First-principles data

Task: estimate the r2SCAN+rVV10 with HSE06 band edges result for a C2/c LiTa3O8 (110)/F-43m InP (110) junction.
Answer: valence offset (film less substrate) -3.31 eV and conduction offset (film less substrate) 0.212 eV

Q: What does r2SCAN+rVV10 with HSE06 band edges give for a Fm-3m SrS (100)/F-43m GaP (110) junction?
A: The valence offset (film less substrate) is -0.387 eV and the conduction offset (film less substrate) is 0.817 eV.

Q: What does r2SCAN+rVV10 with HSE06 band edges give for an I41/a AgTcO4 (001)/Fm-3m BaSe (100) junction?
A: The valence offset (film less substrate) is -1.90 eV and the conduction offset (film less substrate) is -2.05 eV.

Q: What does r2SCAN+rVV10 with HSE06 band edges give for an Ibam SiSe2 (010)/Pa-3 ZnSe2 (110) junction?
A: The valence offset (film less substrate) is -1.06 eV and the conduction offset (film less substrate) is -0.0585 eV.